{"formula": "cubic WO3", "case": "+3.6% biaxial strain in the (111) plane", "xc": "hybrid DFT (HSE06)", "computed smallest direct gap [eV]": 2.508, "energy relative to the unstrained cell [meV/atom]": 36.02, "mean in-plane stress, positive in tension [GPa]": 11.76, "measured": "unstrained WO3 (P21/c): smallest direct gap 3.5 eV (direct optical gap, photoelectrochemical)"}